DFT results

Task: estimate the DFT (r2SCAN) result for Na2SrSiO4 (I-42m).
Answer: mean electron effective mass 0.44 electron masses

Q: What does DFT (r2SCAN) give for Rb2H2SSe (Pm)?
A: The mean electron effective mass is 0.39 electron masses.

Q: What does HSEsol give for In2Ga2AsSb3 (P-4m2)?
A: The mean electron effective mass is 0.02 electron masses.

Task: estimate the DFT (PBEsol) result for K4LiI5 (R-3m).
Answer: mean electron effective mass 0.31 electron masses

Q: What does DFT (r2SCAN) give for Cd2PbZnSTe3 (Amm2)?
A: The mean electron effective mass is 0.23 electron masses.

Q: What does r2SCAN+rVV10+SOC give for Pb3ZnSSe3 (Amm2)?
A: The mean electron effective mass is 0.16 electron masses.

Task: estimate the HISS result for Cd3In2GaP3Se3 (Cm).
Answer: mean electron effective mass 0.11 electron masses

Q: What does DFT (PBEsol) give for K3Lu3SeS5 (P31m)?
A: The mean electron effective mass is 0.54 electron masses.

Q: What does r2SCAN+rVV10 give for Rb2Mg2SbBi (P4mm)?
A: The mean electron effective mass is 0.12 electron masses.

Q: What does HISS+SOC give for MgAu2SnTe4 (I-4)?
A: The mean electron effective mass is 0.05 electron masses.

Q: What does hybrid DFT (HSE06) give for AgCuGa2TeS3 (Cm)?
A: The mean electron effective mass is 0.16 electron masses.

Q: What does DFT (PBEsol) give for NaPS2 (C2/c)?
A: The mean electron effective mass is 0.43 electron masses.